Computed values

A neutral Pt-on-Hf antisite in a sheet of HfPtSe2Te2 (36-atom cell) was studied in HSE03, where its calculated widest gap near the Fermi level equals 0.703 eV and its calculated gap between filled and empty levels equals 0.703 eV.
Within HSE06, the neutral P vacancy (site 2 of 4) in In2Al5P4Sb3 [Cm] (70-atom cell) is found to have a calculated widest gap near the Fermi level of 0.907 eV and a calculated gap between filled and empty levels of 0.000 eV.